Q: What does r2SCAN with HSE06 band edges give for the Mn_Sn defect in Ag2MgSnS4 [I-4] (remark: further charges may be stable)?
A: The number of unpaired electrons per defect of charge +1 is 2, the number of unpaired electrons per defect of charge 0 is 3, the number of unpaired electrons per defect of charge -1 is 4 and the number of unpaired electrons per defect of charge -2 is 5.